hcp Ar (P63/mmc) / HSE06+BSE / binding energy of the lowest direct exciton: 2.433 eV / energy of the lowest bright exciton: 7.766 eV / refractive index at 589 nm with excitons: 1.385 [measured: Ar (fcc, Fm-3m): exciton binding energy 2.36 eV (Wannier series Rydberg from n>1 states; n=1 exciton deviates, exciton series spectra); Ar (solid, Fm-3m): refractive index 1.29 (at 488 nm, 60 K)]
S₂Se₃TeW₃ (Cm) / GFN1-xTB (tight binding) (remark: doubtful: it relaxed to a cell whose proportions differ from the given one's by over 8%) / hole mass (harmonic mean over directions): 0.540 m_e